With r2SCAN meta-GGA, we obtain for Y<sub>2</sub>CoAl (#123) an absorption cross section per unit volume of a small sphere in water from 400 to 700 nm of 12 μm²/μm³ and an absorption cross section per unit volume of a small sphere in water from 700 to 1350 nm of 6.3 μm²/μm³.
Calculations on V2Rh9Cu (P4/mmm) with r2SCAN meta-GGA yield an absorption cross section per unit volume of a small sphere in water from 400 to 700 nm of 6.2 μm²/μm³ and an absorption cross section per unit volume of a small sphere in water from 700 to 1350 nm of 1.8 μm²/μm³.
With r2SCAN meta-GGA, we obtain for Nb<sub>5</sub>Sn (#65) an absorption cross section per unit volume of a small sphere in water from 400 to 700 nm of 12 μm²/μm³ and an absorption cross section per unit volume of a small sphere in water from 700 to 1350 nm of 3.7 μm²/μm³.
Calculations on Y<sub>5</sub>AgGa<sub>2</sub> (#140) with r2SCAN meta-GGA yield an absorption cross section per unit volume of a small sphere in water from 400 to 700 nm of 31 μm²/μm³ and an absorption cross section per unit volume of a small sphere in water from 700 to 1350 nm of 5.1 μm²/μm³.
Calculations on Mg<sub>3</sub>Cu<sub>4</sub> (#139) with r2SCAN meta-GGA yield an absorption cross section per unit volume of a small sphere in water from 400 to 700 nm of 18 μm²/μm³ and an absorption cross section per unit volume of a small sphere in water from 700 to 1350 nm of 3.1 μm²/μm³.
With r²SCAN+rVV10, we obtain for Au<sub>3</sub>In<sub>2</sub>Bi<sub>2</sub> (#12) an absorption cross section per unit volume of a small sphere in water from 400 to 700 nm of 12 μm²/μm³ and an absorption cross section per unit volume of a small sphere in water from 700 to 1350 nm of 2.4 μm²/μm³.
With r2SCAN meta-GGA, we obtain for EuAg (#62) an absorption cross section per unit volume of a small sphere in water from 400 to 700 nm of 33 μm²/μm³ and an absorption cross section per unit volume of a small sphere in water from 700 to 1350 nm of 6.4 μm²/μm³.
Calculations on Tb<sub>2</sub>MgGe<sub>2</sub> (#127) with r2SCAN meta-GGA yield an absorption cross section per unit volume of a small sphere in water from 400 to 700 nm of 11 μm²/μm³ and an absorption cross section per unit volume of a small sphere in water from 700 to 1350 nm of 4.8 μm²/μm³.
Calculations on SrAl (#166) with r²SCAN+rVV10 yield an absorption cross section per unit volume of a small sphere in water from 400 to 700 nm of 31 μm²/μm³ and an absorption cross section per unit volume of a small sphere in water from 700 to 1350 nm of 7.4 μm²/μm³.
Calculations on Pt<sub>2</sub>HfIn (#194) with r2SCAN meta-GGA yield an absorption cross section per unit volume of a small sphere in water from 400 to 700 nm of 11 μm²/μm³ and an absorption cross section per unit volume of a small sphere in water from 700 to 1350 nm of 7.4 μm²/μm³.
With r2SCAN meta-GGA, we obtain for SrAuZn<sub>3</sub> (#107) an absorption cross section per unit volume of a small sphere in water from 400 to 700 nm of 22 μm²/μm³ and an absorption cross section per unit volume of a small sphere in water from 700 to 1350 nm of 3.4 μm²/μm³.
Calculations on CuAl (#51) with r2SCAN meta-GGA yield an absorption cross section per unit volume of a small sphere in water from 400 to 700 nm of 7.1 μm²/μm³ and an absorption cross section per unit volume of a small sphere in water from 700 to 1350 nm of 3.3 μm²/μm³.